First-principles data

r2SCAN+rVV10 run on Y single atom on freestanding 1H-MoS2 (monolayer) with a 21.8° tilt grain boundary of 5-7 dislocation cores and Mo-Mo bonds, as adsorbed finished: Bader charge of Y = 1.80 e, Hirshfeld moment on Y = 0.00 Bohr magnetons, net spin moment = 1 Bohr magnetons, shortest yttrium–sulfur distance = 2.61 angstrom, shortest yttrium–molybdenum distance = 2.99 angstrom
r2SCAN+rVV10 run on one Y atom on free-standing graphene with a six-atom hole (one ring) whose 6 rim atoms are replaced by N, where it lands finished: Bader charge of Y = 2.16 e, shortest yttrium–nitrogen distance = 2.41 angstrom
DFT (r2SCAN) run on cubic yttria, oxygen-site vacancy neighboring an yttrium-site vacancy, charge -1, on the Y site with 6 O at 2.25 to 2.33 Å, atom: Y with 6 O at 2.14 to 2.40 Å, 3.4 Å from the defect finished: Y Bader charge q (ground state) = 2.20 e, defect-induced change in the Bader charge on yttrium = -0.01 e
DFT (r2SCAN) run on substitutional Y on the Ta site in amorphous TaN, mean of the per-site values (remark: a learned potential made the glass) finished: Bader charge of Y = 1.73 e, volume assigned to yttrium by Bader partitioning of the charge density = 12.2 Å3, local magnetic moment of Y = 0.0 Bohr magnetons, nearest-neighbour distance from Y = 2.21 angstrom
DFT (r2SCAN) run on interstitially incorporated Y in amorphous SiO2, q = +1, average of the lowest-energy sites of the cells (remark: a learned potential made the glass) finished: Bader charge of Y = 2.28 e, net spin moment = 0 Bohr magnetons
DFT (r2SCAN) run on interstitially incorporated Y in amorphous Si3N4, charge: +1, configurational average over supercells (remark: a learned potential made the glass) finished: Bader charge of Y at the highest-energy point of the migration path = 2.02 e, total spin moment at the transition state (TS) of the hop = 0 Bohr magnetons, first-neighbor distance of Y at the saddle point for migration = 2.10 angstrom, glass strain energy at the top of the migration barrier = 9.27 eV
DFT (r2SCAN) run on cubic copper (Cu) in Fm-3m, #225, Y replacing Cu at the peak of the γ-surface path for a 1/6[11-2] displacement on (111) finished: net atomic charge of Y from Bader analysis, site nearest the fault plane = 1.52 e, shortest interatomic distance from Y at the site adjacent to the fault plane (closest site) = 2.638 angstrom, Bader charge of Y far from the fault = 1.51 e, dNN(Y) far from the fault = 2.656 angstrom, ΔV_rel at a site remote from the fault plane = 16.6 Å3